{"formula": "CdFeMo2O8", "sg": "I-4", "xc": "r2SCAN+U", "highest magnetic moment on any atom [μ_B]": 3.61, "saturation magnetic polarisation Js [T]": 0.00, "energy advantage of parallel spin alignment over the best alternative arrangement [meV per magnetic atom]": -1.5}
{"formula": "CsCrF4", "sg": "P-62m", "xc": "r2SCAN+rVV10", "net magnetic moment μ [μB/atom]": 0.0}